Relaxed structures from a DFT study of interstitial Cl at the ⟨100⟩ edge dislocation in W (Im-3m)

They can include metastable forms and reference structures, such as a clean host or a free molecule. Learned potentials proposed many of the starting structures, and made any amorphous part.

The defect in the dipole's cell (ClW588), relaxed in PBEsol with the first 384 atoms held:
589
Lattice="33.445 0 0 0.0809 31.2054 2.2307 0 0 8.9226" pbc="T T T"
W 2.45 0.112 2.232
W 15.821 0.064 2.232
W 5.795 0.27 2.232
W 12.425 0.322 2.232
W 9.115 0.389 2.233
W 30.802 2.045 2.232
W 17.658 2.068 2.232
W 0.664 2.185 2.232
W 3.999 2.333 2.232
W 14.274 2.309 2.232
W 7.396 2.539 2.232
W 10.779 2.627 2.232
W 22.636 4.068 2.231
W 25.859 4.076 2.231
W 19.402 4.161 2.232
W 29.096 4.163 2.231
W 16.137 4.323 2.232
W 32.348 4.284 2.231
W 2.171 4.414 2.232
W 12.809 4.541 2.233
W 5.481 4.56 2.232
W 8.957 4.834 2.232
W 21.084 6.326 2.231
W 24.266 6.288 2.231
W 27.449 6.329 2.231
W 17.896 6.437 2.232
W 30.641 6.422 2.231
W 0.392 6.541 2.232
W 14.69 6.59 2.232
W 3.595 6.667 2.232
W 11.393 6.681 2.233
W 6.807 6.814 2.232
W 22.718 8.534 2.231
W 25.854 8.534 2.232
W 19.59 8.608 2.232
W 28.993 8.598 2.231
W 16.487 8.743 2.232
W 32.126 8.707 2.232
W 1.792 8.837 2.232
W 13.454 8.913 2.232
W 4.85 8.987 2.232
W 7.802 9.185 2.233
W 10.563 9.183 2.232
W 21.205 10.814 2.231
W 24.3 10.77 2.231
W 27.401 10.803 2.231
W 18.135 10.932 2.232
W 30.495 10.9 2.231
W 0.12 11.032 2.232
W 15.109 11.109 2.232
W 3.159 11.185 2.232
W 12.132 11.34 2.232
W 6.156 11.366 2.233
W 9.147 11.52 2.232
W 22.769 13.034 2.231
W 25.846 13.027 2.231
W 19.71 13.134 2.232
W 28.918 13.105 2.231
W 31.969 13.237 2.232
W 16.683 13.304 2.232
W 1.557 13.392 2.232
W 13.679 13.516 2.232
W 4.576 13.559 2.232
W 7.603 13.698 2.233
W 10.657 13.694 2.232
W 33.437 15.603 2.232
W 15.21 15.702 2.232
W 3.022 15.76 2.233
W 6.063 15.893 2.233
W 9.124 15.944 2.233
W 12.184 15.875 2.233
W 1.46 17.969 2.232
W 4.512 18.101 2.233
W 13.72 18.072 2.232
W 7.584 18.179 2.233
W 10.661 18.172 2.233
W 2.935 20.306 2.233
W 6.028 20.403 2.233
W 9.13 20.437 2.233
W 12.224 20.392 2.233
W 4.436 22.608 2.233
W 7.576 22.673 2.232
W 10.712 22.672 2.233
W 2.789 24.784 2.233
W 5.981 24.877 2.233
W 9.164 24.918 2.233
W 12.345 24.88 2.233
W 4.334 27.044 2.233
W 7.571 27.131 2.233
W 10.794 27.138 2.233
W 2.628 29.161 2.232
W 5.926 29.295 2.233
W 12.462 29.318 2.232
W 9.198 29.371 2.233
W 0.782 0.036 4.463
W 4.119 0.189 4.463
W 14.101 0.205 4.463
W 7.46 0.346 4.463
W 10.766 0.388 4.463
W 32.454 2.115 4.462
W 15.971 2.182 4.463
W 2.324 2.257 4.463
W 5.684 2.424 4.463
W 12.457 2.529 4.462
W 9.075 2.605 4.463
W 21.022 4.102 4.462
W 24.245 4.059 4.462
W 27.475 4.113 4.462
W 17.77 4.238 4.462
W 30.719 4.221 4.462
W 0.532 4.348 4.462
W 14.488 4.428 4.463
W 3.808 4.481 4.462
W 7.179 4.674 4.463
W 10.594 4.912 4.462
W 22.674 6.297 4.462
W 25.855 6.3 4.462
W 19.489 6.374 4.462
W 29.042 6.37 4.462
W 16.29 6.512 4.463
W 32.237 6.48 4.462
W 1.988 6.603 4.462
W 5.187 6.731 4.463
W 13.061 6.655 4.463
W 8.479 6.904 4.462
W 24.284 8.525 4.462
W 21.151 8.563 4.462
W 27.423 8.559 4.462
W 30.56 8.65 4.462
W 18.032 8.67 4.462
W 0.24 8.77 4.463
W 14.951 8.826 4.463
W 3.329 8.908 4.463
W 11.968 9.009 4.462
W 6.335 9.067 4.464
W 9.197 9.36 4.463
W 22.75 10.782 4.462
W 25.85 10.777 4.462
W 28.95 10.845 4.462
W 19.666 10.865 4.462
W 16.614 11.014 4.463
W 32.033 10.962 4.462
W 1.644 11.107 4.463
W 13.614 11.212 4.463
W 4.661 11.273 4.463
W 7.637 11.475 4.463
W 10.658 11.481 4.463
W 24.307 13.019 4.462
W 21.236 13.073 4.462
W 27.384 13.057 4.462
W 18.192 13.211 4.462
W 30.446 13.166 4.462
W 0.043 13.313 4.463
W 15.179 13.408 4.463
W 3.068 13.475 4.463
W 6.085 13.639 4.463
W 12.176 13.619 4.463
W 9.13 13.722 4.463
W 31.923 15.524 4.463
W 16.715 15.603 4.463
W 1.507 15.683 4.463
W 4.54 15.831 4.463
W 13.7 15.797 4.463
W 7.59 15.933 4.464
W 10.656 15.926 4.463
W 33.387 17.894 4.463
W 2.984 18.04 4.463
W 12.194 18.133 4.463
W 6.046 18.15 4.464
W 9.123 18.187 4.464
W 1.396 20.244 4.463
W 13.764 20.341 4.463
W 4.48 20.361 4.463
W 7.579 20.429 4.463
W 10.68 20.424 4.464
W 2.869 22.557 4.463
W 6.007 22.647 4.463
W 12.279 22.643 4.463
W 9.146 22.681 4.463
W 4.387 24.836 4.464
W 7.574 24.906 4.463
W 10.756 24.91 4.463
W 2.711 26.986 4.463
W 5.955 27.093 4.463
W 9.185 27.148 4.463
W 12.408 27.104 4.463
W 0.975 29.091 4.463
W 4.28 29.231 4.463
W 14.113 29.237 4.463
W 7.566 29.345 4.463
W 10.829 29.363 4.463
W 32.647 31.17 4.463
W 2.45 0.112 6.693
W 15.821 0.064 6.694
W 5.795 0.27 6.694
W 12.425 0.322 6.694
W 9.115 0.389 6.694
W 30.802 2.045 6.693
W 17.658 2.068 6.693
W 0.664 2.185 6.693
W 3.999 2.333 6.693
W 14.274 2.309 6.694
W 7.396 2.539 6.694
W 10.779 2.627 6.694
W 22.636 4.068 6.693
W 25.859 4.076 6.693
W 19.402 4.161 6.693
W 29.096 4.163 6.693
W 16.137 4.323 6.693
W 32.348 4.284 6.693
W 2.171 4.414 6.693
W 12.809 4.541 6.694
W 5.481 4.56 6.694
W 8.957 4.834 6.694
W 21.084 6.326 6.693
W 24.266 6.288 6.693
W 27.449 6.329 6.693
W 17.896 6.437 6.693
W 30.641 6.422 6.693
W 0.392 6.541 6.693
W 14.69 6.59 6.693
W 3.595 6.667 6.693
W 11.393 6.681 6.694
W 6.807 6.814 6.693
W 22.718 8.534 6.693
W 25.854 8.534 6.693
W 19.59 8.608 6.693
W 28.993 8.598 6.693
W 16.487 8.743 6.693
W 32.126 8.707 6.693
W 1.792 8.837 6.693
W 13.454 8.913 6.693
W 4.85 8.987 6.694
W 7.802 9.185 6.694
W 10.563 9.183 6.694
W 21.205 10.814 6.693
W 24.3 10.77 6.692
W 27.401 10.803 6.693
W 18.135 10.932 6.693
W 30.495 10.9 6.693
W 0.12 11.032 6.693
W 15.109 11.109 6.693
W 3.159 11.185 6.693
W 12.132 11.34 6.693
W 6.156 11.366 6.694
W 9.147 11.52 6.694
W 22.769 13.034 6.693
W 25.846 13.027 6.693
W 19.71 13.134 6.693
W 28.918 13.105 6.693
W 31.969 13.237 6.693
W 16.683 13.304 6.693
W 1.557 13.392 6.693
W 13.679 13.516 6.694
W 4.576 13.559 6.694
W 7.603 13.698 6.694
W 10.657 13.694 6.694
W 33.437 15.603 6.694
W 15.21 15.702 6.693
W 3.022 15.76 6.694
W 6.063 15.893 6.694
W 9.124 15.944 6.694
W 12.184 15.875 6.694
W 1.46 17.969 6.694
W 4.512 18.101 6.694
W 13.72 18.072 6.694
W 7.584 18.179 6.694
W 10.661 18.172 6.694
W 2.935 20.306 6.694
W 6.028 20.403 6.694
W 9.13 20.437 6.694
W 12.224 20.392 6.694
W 4.436 22.608 6.694
W 7.576 22.673 6.694
W 10.712 22.672 6.694
W 2.789 24.784 6.694
W 5.981 24.877 6.694
W 9.164 24.918 6.694
W 12.345 24.88 6.694
W 4.334 27.044 6.694
W 7.571 27.131 6.694
W 10.794 27.138 6.694
W 2.628 29.161 6.694
W 5.926 29.295 6.694
W 12.462 29.318 6.694
W 9.198 29.371 6.694
W 0.782 0.036 8.924
W 4.119 0.189 8.924
W 14.101 0.205 8.925
W 7.46 0.346 8.925
W 10.766 0.388 8.925
W 32.454 2.115 8.924
W 15.971 2.182 8.924
W 2.324 2.257 8.924
W 5.684 2.424 8.925
W 12.457 2.529 8.924
W 9.075 2.605 8.925
W 21.022 4.102 8.924
W 24.245 4.059 8.924
W 27.475 4.113 8.924
W 17.77 4.238 8.924
W 30.719 4.221 8.924
W 0.532 4.348 8.924
W 14.488 4.428 8.925
W 3.808 4.481 8.924
W 7.179 4.674 8.924
W 10.594 4.912 8.924
W 22.674 6.297 8.924
W 25.855 6.3 8.924
W 19.489 6.374 8.924
W 29.042 6.37 8.923
W 16.29 6.512 8.924
W 32.237 6.48 8.924
W 1.988 6.603 8.924
W 5.187 6.731 8.925
W 13.061 6.655 8.925
W 8.479 6.904 8.924
W 24.284 8.525 8.924
W 21.151 8.563 8.924
W 27.423 8.559 8.924
W 30.56 8.65 8.924
W 18.032 8.67 8.924
W 0.24 8.77 8.924
W 14.951 8.826 8.924
W 3.329 8.908 8.924
W 11.968 9.009 8.924
W 6.335 9.067 8.925
W 9.196 9.36 8.925
W 22.75 10.782 8.924
W 25.85 10.777 8.924
W 28.95 10.845 8.924
W 19.666 10.865 8.924
W 16.614 11.014 8.925
W 32.033 10.962 8.924
W 1.644 11.107 8.925
W 13.614 11.212 8.924
W 4.661 11.273 8.925
W 7.637 11.475 8.925
W 10.658 11.481 8.925
W 24.307 13.019 8.924
W 21.236 13.073 8.924
W 27.384 13.057 8.924
W 18.192 13.211 8.924
W 30.446 13.166 8.924
W 0.043 13.313 8.925
W 15.179 13.408 8.924
W 3.068 13.475 8.924
W 6.085 13.639 8.925
W 12.176 13.619 8.925
W 9.13 13.722 8.925
W 31.923 15.524 8.924
W 16.715 15.603 8.924
W 1.507 15.683 8.924
W 4.54 15.831 8.924
W 13.7 15.797 8.924
W 7.59 15.933 8.924
W 10.656 15.926 8.924
W 33.387 17.894 8.923
W 2.984 18.04 8.924
W 12.194 18.133 8.924
W 6.046 18.15 8.924
W 9.123 18.187 8.924
W 1.396 20.244 8.924
W 13.764 20.341 8.924
W 4.48 20.361 8.924
W 7.579 20.429 8.924
W 10.68 20.424 8.924
W 2.869 22.557 8.924
W 6.007 22.647 8.924
W 12.279 22.643 8.924
W 9.146 22.681 8.924
W 4.387 24.836 8.924
W 7.574 24.906 8.924
W 10.756 24.91 8.924
W 2.711 26.986 8.924
W 5.955 27.093 8.924
W 9.185 27.148 8.924
W 12.408 27.104 8.924
W 0.975 29.091 8.924
W 4.28 29.231 8.924
W 14.113 29.237 8.924
W 7.566 29.345 8.924
W 10.829 29.363 8.924
W 32.647 31.17 8.924
W 24.238 1.839 2.227
W 20.965 1.907 2.229
W 27.505 1.903 2.229
W 21.249 15.335 2.234
W 24.306 15.26 2.234
W 27.369 15.309 2.234
W 30.41 15.443 2.232
W 18.222 15.504 2.233
W 22.779 17.521 2.238
W 25.831 17.502 2.237
W 28.862 17.638 2.235
W 19.756 17.694 2.235
W 31.877 17.812 2.232
W 16.75 17.902 2.233
W 24.302 19.71 2.244
W 27.295 19.82 2.239
W 21.314 19.866 2.241
W 30.286 20.015 2.234
W 18.326 20.096 2.235
W 33.315 20.174 2.232
W 15.295 20.273 2.232
W 28.611 22.217 2.235
W 19.99 22.284 2.237
W 31.653 22.367 2.232
W 1.309 22.5 2.232
W 16.941 22.459 2.233
W 13.838 22.597 2.233
W 29.869 24.538 2.226
W 18.709 24.614 2.226
W 33.048 24.669 2.232
W 15.526 24.771 2.232
W 24.299 26.501 2.23
W 27.969 26.641 2.231
W 20.603 26.687 2.233
W 31.263 26.796 2.231
W 1.083 26.925 2.232
W 17.294 26.888 2.232
W 14.027 27.046 2.232
W 22.564 28.691 2.226
W 26.035 28.678 2.226
W 19.143 28.921 2.228
W 29.428 28.866 2.228
W 32.762 29.024 2.232
W 15.77 29.14 2.232
W 24.309 30.826 2.219
W 20.979 30.932 2.226
W 27.628 30.916 2.226
W 30.973 31.094 2.231
W 17.597 31.153 2.231
W 25.683 22.029 2.262
W 22.921 22.061 2.263
W 26.671 24.412 2.256
W 21.912 24.455 2.252
W 24.294 24.389 3.847
W 22.415 26.478 4.44
W 26.176 26.452 4.44
W 24.301 28.608 4.43
W 22.605 1.857 4.459
W 25.867 1.858 4.459
W 19.312 1.984 4.461
W 29.147 1.969 4.461
W 22.774 15.281 4.464
W 25.84 15.269 4.464
W 19.732 15.411 4.463
W 28.892 15.368 4.462
W 24.304 17.483 4.465
W 21.26 17.591 4.468
W 27.353 17.554 4.467
W 30.368 17.725 4.463
W 18.254 17.8 4.464
W 15.239 17.994 4.463
W 22.792 19.738 4.469
W 25.813 19.71 4.467
W 28.787 19.924 4.464
W 19.824 19.991 4.465
W 31.796 20.096 4.464
W 16.816 20.189 4.464
W 24.307 21.868 4.499
W 27.131 22.122 4.46
W 21.478 22.18 4.463
W 30.124 22.288 4.462
W 18.475 22.37 4.463
W 33.198 22.438 4.463
W 15.395 22.535 4.463
W 20.313 24.519 4.474
W 28.272 24.459 4.474
W 31.447 24.602 4.462
W 1.194 24.729 4.464
W 17.129 24.693 4.463
W 13.937 24.833 4.464
W 29.618 26.719 4.463
W 18.947 26.788 4.462
W 32.894 26.861 4.463
W 15.659 26.971 4.463
W 27.706 28.741 4.462
W 20.885 28.77 4.463
W 17.454 29.032 4.464
W 31.097 28.95 4.463
W 22.652 30.86 4.461
W 25.965 30.854 4.461
W 19.302 31.034 4.462
W 29.296 31.003 4.462
W 24.304 26.437 6.516
W 24.238 1.839 6.689
W 20.966 1.906 6.691
W 27.504 1.903 6.691
W 21.247 15.33 6.694
W 24.306 15.259 6.695
W 27.37 15.304 6.694
W 30.411 15.442 6.694
W 18.221 15.504 6.694
W 22.776 17.508 6.699
W 25.833 17.49 6.698
W 28.865 17.632 6.695
W 19.753 17.689 6.696
W 31.878 17.811 6.694
W 16.748 17.901 6.695
W 24.301 19.652 6.703
W 27.299 19.808 6.7
W 21.311 19.857 6.701
W 30.285 20.01 6.695
W 18.328 20.091 6.696
W 33.315 20.174 6.694
W 15.295 20.272 6.694
W 25.724 21.911 6.691
W 22.891 21.964 6.691
W 28.619 22.204 6.696
W 19.985 22.274 6.696
W 31.653 22.368 6.695
W 1.309 22.5 6.694
W 16.942 22.459 6.695
W 13.839 22.596 6.694
W 21.898 24.43 6.651
W 26.684 24.372 6.654
W 29.861 24.532 6.691
W 18.717 24.61 6.692
W 33.045 24.668 6.694
W 15.529 24.769 6.694
W 27.94 26.62 6.691
W 20.624 26.673 6.692
W 31.26 26.792 6.693
W 1.083 26.925 6.694
W 17.296 26.884 6.693
W 14.027 27.046 6.694
W 25.998 28.641 6.68
W 22.603 28.654 6.68
W 19.153 28.914 6.693
W 29.416 28.858 6.693
W 32.761 29.022 6.693
W 15.77 29.139 6.693
W 24.309 30.82 6.685
W 20.985 30.928 6.693
W 27.623 30.912 6.692
W 30.971 31.091 6.693
W 17.598 31.151 6.693
Cl 24.291 24.181 7.425
W 22.603 1.857 8.92
W 25.869 1.857 8.921
W 19.311 1.986 8.923
W 29.147 1.971 8.922
W 22.773 15.28 8.927
W 25.84 15.267 8.927
W 19.731 15.411 8.926
W 28.893 15.368 8.926
W 24.304 17.48 8.933
W 21.258 17.587 8.927
W 27.355 17.551 8.926
W 30.368 17.726 8.926
W 18.254 17.801 8.927
W 15.239 17.994 8.924
W 22.786 19.728 8.935
W 25.818 19.703 8.936
W 28.785 19.928 8.931
W 19.826 19.995 8.932
W 31.795 20.098 8.925
W 16.817 20.19 8.926
W 24.305 21.803 8.935
W 27.116 22.126 8.933
W 21.491 22.182 8.933
W 30.118 22.29 8.925
W 18.479 22.372 8.925
W 33.197 22.438 8.924
W 15.396 22.536 8.925
W 20.325 24.52 8.916
W 28.255 24.461 8.912
W 31.446 24.602 8.925
W 1.193 24.729 8.924
W 17.129 24.694 8.925
W 13.938 24.833 8.924
W 22.413 26.489 8.94
W 26.171 26.462 8.941
W 29.616 26.714 8.918
W 18.949 26.784 8.92
W 32.895 26.861 8.923
W 15.659 26.971 8.924
W 24.301 28.569 8.904
W 27.695 28.729 8.915
W 20.895 28.759 8.916
W 31.095 28.948 8.921
W 17.456 29.031 8.922
W 25.962 30.848 8.914
W 22.655 30.854 8.914
W 19.303 31.033 8.92
W 29.295 31.002 8.92
W 24.299 24.291 9.853
